Compound & Symmetry & Case & Theory & Result \\
\hline
ordered In$_{0.5}$Al$_{0.5}$N & P3m1 & - & DFT (PBEsol) & second-order elastic constant C$_{33}$ 333.2 GPa; second-order elastic constant C$_{44}$ 62.41 GPa; Voigt-Reuss-Hill Poisson ratio ν$_{VRH}$ 0.297; theoretical Vickers hardness (H$_v$, empirical model) 11.48 GPa; aggregate compressional wave velocity V$_P$ 6.947 km s⁻¹; aggregate shear-wave velocity V$_S$ 3.731 km s⁻¹ \\
AlBPSb & P3m1 & +0.8% strain applied along the [0001] axis & DFT (PBEsol) & second-order elastic constant C$_{33}$ 217.1 GPa; second-order elastic constant C$_{44}$ 41.71 GPa; strain energy 0.814 meV/atom; stress along the uniaxial loading direction (positive for tension) 1.701 GPa; Voigt-Reuss-Hill Poisson ratio ν$_{VRH}$ 0.228; aggregate compressional wave velocity V$_P$ 6.385 km s⁻¹ \\
TiAl3-type TaGa$_3$ & - & - & DFT (PBEsol) & second-order elastic constant C$_{33}$ 263.6 GPa; second-order elastic constant C$_{44}$ 77.37 GPa; Drude plasma frequency for light polarized in the basal plane 2.623 eV; directionally averaged resistivity–mean free path product 37.55 10⁻¹⁶ Ω m²; ρλ figure of merit for basal-plane transport 40.70 10⁻¹⁶ Ω m²; Voigt-Reuss-Hill Poisson ratio ν$_{VRH}$ 0.244 \\
ordered Zr$_{0.5}$Hf$_{0.5}$N & P$\bar{6}$m2 & - & DFT (r2SCAN) & second-order elastic constant C$_{33}$ 561.2 GPa; second-order elastic constant C$_{44}$ 115.7 GPa; Drude plasma energy ħω_p averaged over directions 4.903 eV; Drude plasma frequency for light polarized in the basal plane 3.417 eV; Drude plasma energy ħω_p along the c axis 6.984 eV; directionally averaged resistivity–mean free path product 13.94 10⁻¹⁶ Ω m² \\